Simulation summary

[DFT (PBEsol)] α-cristobalite SiO2(101) surface with 4.9 single silanol groups per nm², band of the symmetric N-C stretch of CH3 bonded to N (mixed with the torsion of OH bonded to Si; the lower in wavenumber of 2 such; one mode per cell) at the reacting site after the step O-SiMe3* + SiH(NMe2)3 → O-SiH(NMe2)2* + SiMe3(NMe2) (earlier: SiMe3(NMe2) binds at O-H and loses NMe2 as HNMe2), simulation cell of 1.6 nm² (remark: not checked against measurements; the product may have lower forms; rough, from few k-points): IR intensity per cell summed over both in-plane directions = 26 km/mol
[DFT (PBEsol)] Si(100)-(2×1) with the dangling bond of each dimer atom saturated by H, band of the antisymmetric C-H stretch of CH3 bonded to C (4 modes per cell) at the reacting site after the step Si-H* + Hf(MeCp)2Me(OMe) → Si-Hf(MeCp)2(OMe)* + CH4, simulation cell of 1.2 nm² (remark: not checked against measurements; the product may have lower forms): surface-normal component of the infrared intensity per cell = 4.3 km/mol
[r2SCAN+rVV10] otherwise H-covered Ge(001)-2×1, band of the antisymmetric deformation of SiH3 bonded to Ge (4 modes per cell) at the reacting site after the step Si2H6(g) → SiH3* + SiH3* (at the two atoms of one dimer (bare Ge and bare Ge)), 2.6 nm² cell (remark: not checked against measurements; the product may have lower forms): surface-normal component of the infrared intensity per cell = 7.9 km/mol
[rev-vdW-DF2] amorphous InGaZnO4 surface carrying 6.9 × 10¹⁴ OH/cm², band of the bend of OH bonded to Ga and In (mixed with the antisymmetric W-F stretch of F bonded to W; the 4th highest in wavenumber of 4 such; one mode per cell) at the reacting site before the step O-H* + O-WF5* → (O)2WF4* + HF (earlier: WF6 binds at O-H and loses F as HF), simulation cell of 1.2 nm² (remark: not checked against measurements; one small patch, and a learned potential made the glass): surface-normal component of the infrared intensity per cell = 4.2 km/mol